| Crystal | Space group | Case | Theory | Remark | Result |
|---|---|---|---|---|---|
| zinc-blende BP | F-43m | As on B's site | r2SCAN with HSE06 band edges | - | zero phonon line (electron capture at charge +2) 0.98 eV; relaxation energy (electron capture at charge +2) 0.09 eV; mean phonon energy (electron capture at charge +2) 61 meV; lower bound on the Huang Rhys factor (electron capture at charge +2) 1.5; classical barrier to nonradiative capture (electron capture at charge +2) 2.22 eV; emission width at 300 K (electron capture at charge +2) 0.19 eV |
| polar orthorhombic (Pca21) Hf0.75Zr0.25O2 with Sr on 6.25% of the cation sites and compensating vacancies on 3.12% of the O sites | - | stress-free, one quasi-random Hf23Zr7Sr2O62 cell, single domain, axis 1 the long one and 3 along the polarization as counted from fluorite | r2SCAN meta-GGA | not checked against measurements | elastic constant C11 344 GPa; elastic constant C22 354 GPa; elastic constant C33 360 GPa; elastic constant C23 116 GPa; elastic constant C13 106 GPa; elastic constant C12 132 GPa |